## MoW₂O₉ (P3̄m1, #164)
PET-MAD-S 1.6 (machine-learned potential) results
volume: 14 Å³ per atom

## Ni (Fm-3m)
r²SCAN results
net moment: 0.7 μB per atom
lab value: saturation moment per atom = 0.604 μB (fcc, 0 K)